First-principles data

[PBEsol] B20 manganese monosilicide, (001) slab, film thickness 11.2 Å: γ_surf = 2.49 J m⁻²
[WC] Sn2S3Se (space group Ima2), iron on the tin site (FeSn) (next to 5 S and 1 Se), 1 in every 8 substituted (remark: doubtful: it includes the strain energy of another functional's geometry): substitutional energy = 0.55 eV
[HSE06@PBE] Cd2SSe (space group P3m1), (11-20) slab, film thickness 6.3 Å: calculated energy band gap = 2.74 eV
[PET-OMAD-S (machine-learned potential)] Pb4Sn4S4TeSe3 (space group I4/mmm): polycrystalline shear modulus in the Voigt-Reuss-Hill approximation = 23.62 GPa, Young's modulus (Voigt–Reuss–Hill average) = 61.46 GPa, highest Γ-point phonon frequency of the simulation cell = 208.1 cm^-1
[SevenNet-0 (machine-learned potential)] LaAuO2 (space group R-3m): average volume per atom = 19.7 Å^3/atom
[PBE] PTO (PbTiO3) (space group Pm): cell length a = 3.842 Å, b-axis length = 3.842 Å, lattice constant c = 4.761 Å
[PBE] NiFe (space group C2/m), (100) surface, 12.4 Å film: γ_surf = 1.95 J m⁻²
[PBEsol] MgGeO2 (space group Pm): enthalpy of formation = -1.80 eV atom⁻¹
[WC] antifluorite magnesium stannide, (110) slab, film thickness 11.9 Å: workfunction = 3.86 eV
[optB88-vdW] HfTaW2O8 (space group P-1) (remark: doubtful: the cell and its end members may not have kept one structure): mixing energy relative to HfW3O8 and HfTa3O8 in the C2/m structure = 0.640 meV per atom
[PBE] TiMoAl10 (space group R-3), germanium on the aluminum site (GeAl) (next to 9 Al and 3 Ti), 1 in every 40 substituted: substitutional energy = 0.24 eV
[r2SCAN] Ru5Pt (space group Pmmn), (010) slab, film thickness 6.4 Å: workfunction = 5.28 eV
[PBEsol] Ga4AlP5 (space group Imm2): average volume per atom = 20.2 Å^3/atom
[r2SCAN] InGaPAs (space group I212121): polycrystalline shear modulus in the Voigt-Reuss-Hill approximation = 40.45 GPa, Young's modulus (Voigt–Reuss–Hill average) = 101.9 GPa, mixing energy relative to In2PAs and Ga2PAs in the P-4m2 structure = 10.43 meV per atom, ν (Hill average) = 0.259, Vickers hardness H_V from an empirical formula = 6.107 GPa, longitudinal sound velocity v_l (polycrystalline) = 4.988 km s⁻¹
[MACE-MPA-0+D3(BJ) (machine-learned potential)] Hf3S4Se2 (space group P-3m1), antimony on the selenium site (SbSe), 1 in every 8 substituted: substitutional energy = 2.31 eV
[PBE] GaAl6As7 (space group Cm), neutral arsenic monovacancy (VAs) (site 6 of 7), 42-atom supercell (remark: doubtful: the moment doesn't fit the electron count, so bands are partly filled on this k-mesh): total spin magnetic moment of the cell = 0.752 μ_B, highest spin magnetic moment among all atomic sites = 0.058 μ_B
[PBEsol] HfSi2N4 (space group Cc) (remark: doubtful: it includes the strain energy of another functional's geometry): enthalpy of formation = -1.27 eV atom⁻¹
[r2SCAN] SnSi2CGe2 (space group P3m1), (11-20) surface, 7.6 Å film: conduction band minimum below the vacuum level = 4.68 eV
[PBE] PtSeTe (space group P3m1), (11-20) slab, film thickness 9.8 Å: workfunction = 4.70 eV
[LDA] Cd2SeTe (space group P3m1), (11-20) slab, film thickness 6.7 Å: calculated smallest direct gap = 1.824 eV
[PBE] PdCoOSe (space group R3m): average volume per atom = 14.5 Å^3/atom
[vdW-DF-C09] magnesium silicon arsenide (MgSiAs2) (space group R-3m): DOS within ~0.4 eV of E_F = 0.371 states/eV per atom
[PBE] TiCoNiSi2 (space group I-4m2), (100) slab, film thickness 7.1 Å: DOS within ~0.2 eV of E_F = 0.862 states/eV per atom
[PBE] Mg2SnBr6, neutral magnesium monovacancy (VMg) in a sheet, relative to the pure elements, supercell of 27 atoms: defect formation energy = 4.40 eV